* Ga dangling bond (backed by three As) with added H near the interface of HfO2 on GaAs(110), interface 2: lower (110) face of GaAs abutting HfO₂, 0.9 Å into GaAs: HISS (remark: one site in one model; shallow levels aren't counted; a lower structure may be missing) charge state stable throughout the band gap of GaAs 0.00 e
* As dangling bond (backed by two Ga) with added Cl near the interface of Al2O3 on As-terminated GaAs(001), 0.7 Å into the GaAs from its upper (001) interface with Al₂O₃, arsenic-terminated (interface 1): HISS (remark: one site in one model; shallow levels aren't counted; a lower structure may be missing; the passivant doesn't stay bonded at the defect; the defect moves or rebonds away from this site) charge state stable throughout the band gap of GaAs 0.00 e